First-principles data

crystal	space group	system	theory	result
SnAlTi₄C₂	P6̄m2	neutral aluminum vacancy (V_Al), 32-atom host supercell	r2SCAN meta-GGA	density of states within about 0.4 eV of the Fermi level 0.502 states/eV per atom
Pd₂Sc₃	R3̄	neutral palladium vacancy (V_Pd), 30-atom host supercell	r2SCAN meta-GGA	density of states within about 0.4 eV of the Fermi level 1.039 states/eV per atom
TaRhNi4	F-43m	-	BLYP	density of states within about 0.4 eV of the Fermi level 1.112 states/eV per atom
CrHfSi	Pnma	-	r2SCAN+rVV10	density of states within about 0.4 eV of the Fermi level 0.566 states/eV per atom
Mg7In4Sn	P-3m1	neutral Mg-on-In antisite (site 1 of 2), 48-atom cell	r2SCAN meta-GGA	density of states within about 0.4 eV of the Fermi level 0.321 states/eV per atom
Sc8Hf2Zr	P-1	-	DFT-LDA	density of states within about 0.4 eV of the Fermi level 1.607 states/eV per atom
NbSe₅	-	bromine-for-selenium substitution (Br_Se) (next to 1 Nb and 2 Se) in a sheet, substituted fraction x = 1/30	DFT (PBEsol)	density of states within about 0.4 eV of the Fermi level 0.363 states/eV per atom
AlGa₃N₂As₂	Pm	neutral antisite arsenic on the nitrogen sublattice (As_N) (next to 1 Al and 3 Ga), 32-atom host supercell	HSE06 hybrid DFT	density of states within about 0.4 eV of the Fermi level 0.055 states/eV per atom
β-W-type InNb₃	-	silver-for-indium substitution (Ag_In), substituted fraction x = 1/8	DFT (PBEsol)	density of states within about 0.4 eV of the Fermi level 1.284 states/eV per atom
Sn₄Sr	C2/c	lead-for-tin substitution (Pb_Sn) (11-fold site), substituted fraction x = 1/24	DFT (PBEsol)	density of states within about 0.4 eV of the Fermi level 0.468 states/eV per atom
Ni5Cu7	P3m1	-	DFT (PBEsol)	density of states within about 0.4 eV of the Fermi level 0.924 states/eV per atom; largest spin moment on one atom 0.487 μB
Sn₄Zn₃AgBa₂	P4̄m2	neutral barium interstitial (Baᵢ), 30-atom host supercell	HSE12s	density of states within about 0.4 eV of the Fermi level 0.267 states/eV per atom
Ga3Al2P3Sb2	R3m	S substituting for Sb (next to 4 Ga), 1 in 8	r2SCAN meta-GGA	density of states within about 0.4 eV of the Fermi level 0.159 states/eV per atom
HgCd₂ZnLa₄Si₄	C2	-	r2SCAN meta-GGA	density of states within about 0.4 eV of the Fermi level 0.545 states/eV per atom
Ni₄Pt₃Co₂Fe₃	Pm	neutral platinum vacancy (V_Pt) (next to 3 Co, 4 Fe, 1 Ni and 4 Pt), 24-atom host supercell	HSE06 hybrid DFT	density of states within about 0.4 eV of the Fermi level 0.230 states/eV per atom; spin polarisation near the Fermi level -21.50 %; largest spin moment on one atom 3.549 μB
YPt2Ge	Pnma	-	r2SCAN meta-GGA	density of states within about 0.4 eV of the Fermi level 0.339 states/eV per atom